r2SCAN molecular dynamics predicts that the recoil ejection of Ga from the surface of unterminated amorphous InGaZnO$_{4}$ (14.85 eV Ga recoil perpendicular to and away from the surface, site 1.28 Å below the outermost atom, 4 Ga–O surface bonds, cell area 1.16 nm², 0 K, one run) (remark: a learned potential made the glass) has a kinetic energy of the Ga along the normal (at 77.22 fs) of 4.00 eV, a kinetic energy of the Ga along the normal (at 94.13 fs) of 3.12 eV, a kinetic energy of the Ga along the normal (at 109.13 fs) of 2.52 eV and a kinetic energy of the Ga along the normal (at 130.13 fs) of 1.99 eV. r2SCAN molecular dynamics gives the recoil ejection of Ga from the surface of clean GaN(10$\bar{1}$0) surface (single trajectory, 10.73 eV given to the Ga 0.26 Å lower than the top atom of the slab (3 Ga-N bonds to the surface), directed 25° off the outward normal along a random unobstructed azimuth, 0.99 nm² lateral cell, 0 K) a kinetic energy of the Ga along the normal (at 11.44 fs) of 7.76 eV, a kinetic energy of the Ga along the normal (at 22.7 fs) of 6.14 eV, a kinetic energy of the Ga along the normal (at 35.57 fs) of 4.68 eV, a kinetic energy of the Ga along the normal (at 49.97 fs) of 3.81 eV, a kinetic energy of the Ga along the normal (at 66.08 fs) of 2.96 eV and a kinetic energy of the Ga along the normal (at 85.73 fs) of 2.28 eV.